- Ni$_{2}$Ge$_{3}$ (P-3m1, #164): WC D(E) averaged from about 0.2 eV below to about 0.2 eV above E$_{F}$ 0.549 states/eV per atom